Simulation summary

Within HSE06 on r2SCAN+rVV10 geometries, wurtzite AlN with Si on 6.25% of the cation sites and compensating vacancies on 2.08% of the cation sites ((0001) film at -3% biaxial strain, one quasi-random Al44Si3N48 cell, lowest unconstrained path found for polarization reversal in 48 formula units) is found to have a calculated energy gap (at the transition state) of 4.28 eV.
gaseous Sc(MeCp) (name: (methylcyclopentadienyl)scandium) was studied in G0W0@ωB97X-D3(BJ)//ωB97X-D3(BJ) (remark: not checked against measurements), where its electron binding energy of occupied level 19, numbered downward from the highest with degenerate levels taken together equals 37.8 eV.
Within PBEsol on r2SCAN+rVV10 geometries, an unsupported 6-cation-layer ZrO2 (101) slab cleaved from the tetragonal P42/nmc phase (indexed on a 3.6 × 3.6 × 5.2 Å cell, with 2 H2O taken up on each face, doped with 1 Ti for Zr per 45 Å² cell, dopants in the second cation layer) (remark: the same calculation in r2SCAN+rVV10 missed its lab check) is found to have a segregation energy ΔE_seg with respect to the slab's middle layers (negative values favour segregation) of -0.351 eV per Ti.
the sublimation Mg2(C10H18N2P)4(s) → Mg2(C10H18N2P)4(g) (C10H18N2P has SMILES CC(C)(C)c1n[n-]c(C(C)(C)C)p1) (molecular crystal, space group P21/c, 2 formula units per primitive cell, an ordered model of a disordered crystal) was studied in PBE0-D4//rev-vdW-DF2 (remark: the same calculation in rev-vdW-DF2 missed its lab check on differences between like compounds), where its static energy of sublimation ΔE_sub, phonons and molecular vibrations excluded equals 191.2 kJ/mol, its approximate solid-to-gas enthalpy change at 298 K (static energy change − 2RT) equals 186.2 kJ/mol and its dispersion component (D4) of the static energy of sublimation equals 212.6 kJ/mol.
Within r2SCAN on HSE06 geometries, a gold-on-gallium substitution (Au_Ga) in wurtzite gallium(III) nitride (charge -1, spin 1/2, about C3v symmetry, nucleus: Ga with 4 N at 1.88 to 1.96 Å, 3.21 Å from the atom with the most spin, mean of 6 alike) is found to have a CQ(⁶⁹Ga) of -16.9 MHz and a N↑ − N↓ in the atom's Voronoi cell of -0.001 electrons.
Within harmonic transition-state theory on r2SCAN+rVV10//rev-vdW-DF2, CH3OH* → CH3* + OH* on CO-precovered Mo(110) (12.5 CO/nm²) (A = 1.12 nm²) (remark: the same calculation in rev-vdW-DF2 missed its lab check on clean surfaces' barriers) is found to have a decadic logarithm of the forward rate coefficient in s⁻¹ at 200 °C of 0.7, a decadic logarithm of the forward rate coefficient in s⁻¹ at 300 °C of 2.8, a decadic logarithm of the forward rate coefficient in s⁻¹ at 400 °C of 4.4, a log10 of the site-normalized backward rate constant in s⁻¹ at unit coverages, 300 °C of -7.6 and a log10 of the reactive uptake coefficient at 300 °C, excluding site blocking by the layer of -6.9.
a Si vacancy with added 2 H near the interface of SiO2 on the polar faces of 4H-SiC (0.7 Å from the SiO2/4H-SiC(0001) Si-face interface (interface 1), on the 4H-SiC side) was studied in HSE06 (remark: one site in one model; the defect moves or rebonds away from this site; includes a wider rearrangement of the stack; a broken-symmetry spin state; not checked against measurements), where its passivation energy gain relative to 2 free H atoms (positive = bound), for charge 0 both with and without the added atoms equals 7.16 eV.
Within ωB97M-V//ωB97X-D3(BJ), an intermediate of the gas-phase ligand exchange Rh(EtCp)(CO)2 + Al(CH3)3 → Rh(CH3)(CO)2 + Al(EtCp)(CH3)2 (on the singlet surface, new bonds made with the old ones still present) (remark: not checked against measurements) is found to have a H_rel (298 K, separated reactants as zero) of 21.0 kJ/mol.
An O atom (bonded to 2 In and 1 Ga at 1.81 to 2.17 Å) (the lower in coupling of 2 such) in amorphous oxide of In and Ga in the atomic ratio 1:1 (defect-free, melt-quenched sample 7) was studied in r2SCAN (remark: such values missed their lab check; a learned potential made the glass), where its ¹⁷O quadrupole coupling constant (C_Q) equals 4.39 MHz and its electric-field-gradient (EFG) asymmetry η equals 0.60.
A selenium-on-oxygen substitution (Se_O) in bixbyite indium(III) oxide in Ia-3 (spin state with total moment 1 μB for defect charge +3 and 0 μB for defect charge +2, metastable form of the defect at charge +3) was studied in HSE06 (remark: it has rearranged away from the named sites; one charge is never the lowest (negative U); such barriers missed their lab check, and real ones can be far lower), where its Marcus barrier height for electron trapping at the defect with charge +3 equals 0.98 eV.
the intermediate in the aqueous cleavage of the Si-C bond of Si(OH)3-C6H5 (a cluster model of a low-k film, as made or after a plasma) by OH⁻ (3 further explicit waters, etchant at 1 mol/L, associative path; at this point: adduct) was studied in ωB97M-V/SMD//B3LYP-D4, where its Si–C(leaving group) Wiberg bond index equals 0.68, its IAO charge on the central Si atom equals 1.77 e and its partial charge on the leaving carbon from intrinsic atomic orbital analysis equals -0.41 e.
Within r2SCAN, substitutional Cu on the Ni sublattice at the NiAl(110)/bcc Ta(110) coincidence interface (one solute atom per 0.70 nm², with Ta strained 0.1% and 0.1% to fit a 2:3 surface-cell match at 0° rotation) (remark: not checked against measurements; an idealized interface, with no sites tried inside the Ta) is found to have an E_seg at the most stable segregation site, relative to a substitutional site in bulk NiAl (negative if bound) of -0.08 eV.
Within HSE06-D3(BJ)//r2SCAN+rVV10, the reaction GaCl3(CH3CN)2* + 3 H* (on O) → Ga vacancy holding 3 H + GaCl3(CH3CN)2(g) at a top Ga atom (originally bonded to 3 O) on β-Ga2O3 (010), clean surface (cell area 1.37 nm²) (remark: not checked against measurements; a state may be metastable; the surface is metastable, as it has a lower form) is found to have a desorption energy of the etching product of 3.52 eV.
Within RPBE at r2SCAN's lattice, a beryllium-on-aluminum substitution (Be_Al) in wurtzite aluminum nitride (0 charge state, C_3v configuration) is found to have an average distance between the defect Be atom and 3 neighboring N atoms of 1.723 Å.
N2H4* → 2 NH2* on F-precovered Rh(111) (11.9 F/nm²) (A = 1.01 nm²) was studied in harmonic transition-state theory on RPBE//rev-vdW-DF2, where its decadic logarithm of the forward rate coefficient in s⁻¹ at 200 °C equals -9.9, its decadic logarithm of the forward rate coefficient in s⁻¹ at 300 °C equals -5.8 and its decadic logarithm of the forward rate coefficient in s⁻¹ at 400 °C equals -2.9.
Within DD-PBE0 on HSE06 geometries, As on Si's site next to Hf on Si's site in α-quartz SiO2 in P3221 (charge 0, spin 1/2, about C1 symmetry, nucleus: Si with 4 O at 1.61 to 1.62 Å, 3.11 Å from the atom with the most spin) (remark: this charge is never the stable one; the isotropic part lacks core polarization) is found to have an isotropic hyperfine constant a(²⁹Si) of -15.4 MHz and a silicon-29 dipolar hyperfine coupling constant (A∥ − A_iso)/2 of -2.79 MHz.
Within HSE06 on r2SCAN geometries, rutile-phase GeO2 (space group P42/mnm) with 3.12% of the O atoms replaced by H (2.2×10²¹ cm⁻³) (periodic neutral impurities, r2SCAN lattice of the undoped host, spin-orbit coupling neglected) (remark: this method missed its lab check; dopant states pin the Fermi level, so the carrier count is an estimate) is found to have a calculated doping-induced band gap change between the host-like band edges of 0.331 eV.
A surface Hf atom (bonded to 6 O, and to N of the adsorbate; 3.1 Å below the adsorbate-free surface's top heavy atom; one of 2 alike) beside intact adsorbed NH on am-HfO2 with a surface OH concentration of 6.7 per nm² (θ = 0.84 nm⁻²) was studied in r2SCAN on r2SCAN+rVV10 geometries (remark: one small patch, and a learned potential made the glass; a bond of the surface opens), where its Q_Bader of Hf (ground state) equals 2.61 e, its q_Bader(Hf) with the core hole (hole charge included) equals 2.73 e and its range of initial-state Hf 4f7/2 core-level shifts among like atoms (max − min) equals 0.19 eV.
Mn_In substitutional defect at a 90° Shockley partial with In core in indium(III) phosphide in F-43m (Burgers vector 1/6⟨112⟩, line along ⟨110⟩, glide plane (111), core structure: glide set, with the double-period reconstruction, one defect per 16.7 Å of line) was studied in r2SCAN, where its distance between Mn and its closest neighboring atom at the core, charge +1 equals 2.38 Å, its Loewdin partial charge of the manganese atom at the dislocation core, for overall defect charge +1 equals 1.08 e, its Hirshfeld magnetic moment of Mn at the dislocation core in charge state +1 equals 4.45 Bohr magnetons, its distance from the dislocation core center to the most stable site, q = +1 equals 3.9 Å and its excess Voronoi volume, in the undecorated dislocation core, of the lowest-energy site for defect charge +1 equals 7.6 %.
Within RPBE//rev-vdW-DF2, the reaction Ir(acac)3(g) + 11 HCOOH(g) → Ir(s) + 2 CO2(g) + 24 CO(g) + 43/2 H2(g) (acac: acetylacetonate) (remark: this method missed its lab check, putting depositions too far uphill) is found to have a reaction energy without zero-point or thermal corrections of 25.57 eV, a Gibbs free energy of reaction at 200 °C and 1 bar partial pressure of each gas of -3.66 eV, a Gibbs free energy of reaction at 300 °C and 1 bar partial pressure of each gas of -8.57 eV and a Gibbs free energy of reaction at 400 °C and 1 bar partial pressure of each gas of -13.50 eV.
Within PBEsol on rescaled r2SCAN geometries, a free-standing 2.87 nm thick (100) film of ScAl in Pm-3m (17 atomic layers, both faces Al-terminated) (remark: not checked against measurements) is found to have an excess energy with respect to bulk at 0 K with metallic aluminum as the reference for surplus atoms of 0.104 eV/atom and a 0 K surface excess energy per nominal area with a metallic Al reservoir for off-stoichiometric atoms of 1.27 J/m2.
an excess Rh atom in non-crystalline Na2Si2O5 (q = +1, cell-to-cell mean) was studied in HSE06 on r2SCAN geometries (remark: not checked against measurements; a learned potential made the glass), where its effective migration barrier over 10 Å, measured from the lowest site equals 2.49 eV.
A manganese-on-hafnium substitution (Mn_Hf) in HZO in Pc (polar orthorhombic phase, Hf and Zr in alternate (001) planes, charge 0, spin 3/2, about C1 symmetry, nucleus: Mn with 6 O at 1.85 to 2.06 Å, part of the defect and with the most spin) was studied in PBEsol on HSE06 geometries (remark: transition-metal guests' couplings missed their lab check; the orbital term is left out, and may be large), where its ⁵⁵Mn isotropic hyperfine coupling constant equals -117 MHz and its uniaxial hyperfine parameter b of manganese-55 (defined by A∥ = a + 2b) equals 6.64 MHz.
Within B3LYP-D4/C-PCM, the third intermediate in the aqueous oxidation of the Si-Si bond of Si(SiH3)F2-SiH3 (a cluster model of silicon) by HO2⁻ (1 further explicit water, etchant at 1 mol/L, multistep oxidation; at this point: adduct) is found to have an interatomic distance r(Si-Si) for the bond to the departing group of 2.369 Å, a new Si–O bond length of 1.813 Å and a bond angle between the newly attached and departing groups of 86 degrees.
the second transition state in the aqueous cleavage of the Sc-N bond of Sc(OH)F(H2O)-NHSc(OH)2(H2O) (a cluster model of ScN) by H2O2 (keeping its O-O bond) (3 further explicit waters, etchant at 1 mol/L, a path on which the metal first binds the new group; at this point: Sc-N breaks and H transfer) was studied in ωB97M-V/SMD//B3LYP-D4, where its Sc–N(leaving group) Wiberg bond index equals 0.13, its IAO charge on the central Sc atom equals 1.43 e and its partial charge on the leaving nitrogen from intrinsic atomic orbital analysis equals -1.00 e.
the reaction Ru(CH2CHCHCH2)(PhEt)* + O* → Ru(PhEt)* + CH2CHCHCH2O* on Ru(10-15) precovered with 5.9 O per nm² (1.69 nm² cell, PhEt: ethylbenzene) was studied in rev-vdW-DF2 (remark: this method missed its lab check on clean surfaces' barriers; the layer rearranges into a higher form than its reference, and a lower one may exist; the search may have missed a lower arrangement of the layer; only an estimate, as no saddle converged; the clean surface's cell may differ in width; the clean surface's value is doubtful), where its ΔETS relative to the clean surface (gas-phase reference for both) equals 1.81 eV.
a shorted capacitor of polar (Pca21) Hf0.5Zr0.5O2 (001) between O-ended RuO2(100) electrodes (8 cation planes thick, ordered alloy, rutile RuO2 strained to fit the film, abrupt single-domain model, polarization counted from cubic fluorite, with 1/2 H added for each outermost cation at its top interface, polarized toward the top interface) was studied in RPBE on r2SCAN+rVV10 geometries (remark: not checked against measurements; an electrode reconstructed; sensitive to spin), where its internal electric field along the film normal (positive along the polarization) equals -7.0 MV/cm.
Within r2SCAN, He trapped at a vacancy of Si in IrSi in Pnma (remark: not checked against measurements) is found to have a log10 of the vacancy-to-host-atom ratio at which half of the helium is trapped at 100 °C of -27.9, a log10 of the vacancy-to-host-atom ratio at which half of the helium is trapped at 400 °C of -16.0 and a log10 of the vacancy-to-host-atom ratio at which half of the helium is trapped at 800 °C of -10.4.
The reaction Zr* + 4 F* + 3 CH3OH(g) → ZrF(OCH3)3(g) + 3 HF(g) at the added Zr atom (originally bonded to 6 F) on β-ZrF4(100) with one extra ZrF4 unit (cell area 1.54 nm²) was studied in HSE06-D3(BJ)//r2SCAN+rVV10 (remark: r2SCAN+rVV10 missed its lab check on which materials etch), where its overall reaction energy per removed atom equals 2.84 eV.
gaseous Ga(O)H (name: hydridooxogallium) was studied in binary-encounter-Bethe (BEB) theory on Hartree-Fock orbitals with an ωB97M-V threshold (remark: this method missed its lab check), where its maximum of the total ionization cross section σ_ion(E) for electron collisions equals 5.38 Å².
A Ge atom (bonded to 3 Si at 2.42 to 2.58 Å; 2.0 Å from the defect's centre; 6.3 Å into the Si0.75Ge0.25 from the interface) at a Ge vacancy (charge 0; 7.7 Å into the Si0.75Ge0.25 from the interface) in a stack of SiO2 on Si0.75Ge0.25(001) pseudomorphic to Si was studied in HSE06 ΔSCF (remark: atoms' shifts narrowly missed their lab check; one small model of the interface; the alloy is an ordered stand-in), where its Ge 2p core-level shift (CLS) referenced to the same atom in the defect-free cell equals 0.03 eV.
vacancy-compensated Sr-doped Pca2₁ HfO2, Sr on 3.12% of cation sites and vacancies on 1.56% of O sites ((001) film with εxx = εyy = +2% in the film plane, one Hf31SrO63 SQS supercell, homogeneous reversal via space group Pbcm, O atoms traversing the cation planes) was studied in r2SCAN+rVV10 (remark: not checked against measurements), where its barrier height for polarization switching equals 164.9 meV per formula unit, its total energy change on polarization reversal with the dopant configuration frozen equals 0.0 meV per formula unit and its ferroelectric polarization Ps along c, half of the total reversal 2P_s equals 68.9 μC/cm².